Calculated properties

* Zn2AsI (space group P-6m2), at 0.5 GPa: PBEsol volume strain εV -0.895 %
* trigonal AlGaBN₃ (space group P3m1), at 9 GPa: r2SCAN volume strain εV -3.570 %
* CdHgTe2 (space group P-4m2), at 1 GPa: PBEsol volume strain εV -2.242 %
* hexagonal Ti₂LaCsS₆ (space group P-6m2), at 3 GPa: PBEsol volume strain εV -4.535 %
* trigonal PbGe₇ (space group P3m1), at 1 GPa: PBEsol volume strain εV -1.604 %
* trigonal TiSiC₂ (space group P3m1), at 3 GPa: PBE volume strain εV -1.590 %
* trigonal Mg₂Br₃I (space group P3m1), at 1 GPa: PBE+D3(BJ) volume strain εV -4.561 %
* tetragonal NbTa₃S₁₀ (space group P4mm), at 1 GPa: PBE volume strain εV -1.884 %
* tetragonal hafnium titanate (space group P-4m2), at 10 GPa: PBE volume strain εV -5.341 %
* tetragonal TiHfSr₂O₆ (space group P4/mmm), at 4 GPa: PBEsol volume strain εV -2.104 %
* Fe2PdNi (space group P3m1), at 5 GPa: PBEsol volume strain εV -2.315 %
* rhombohedral AuNaC₂N₂ (space group R-3), at 5 GPa: r2SCAN volume strain εV -13.97 %
* tetragonal SnRuSr₂O₆ (space group P4/mmm), at 8 GPa: PBE (remark: not the ground state) volume strain εV -4.633 %
* Pb3HfZr2Se9 (space group P3m1), at 4 GPa: r2SCAN volume strain εV -6.560 %
* rhombohedral GaInAsSb (space group R3m), at 2 GPa: PBE volume strain εV -3.860 %
* 2H-YCuO2 (space group P63/mmc), at 12 GPa: PBE volume strain εV -8.481 %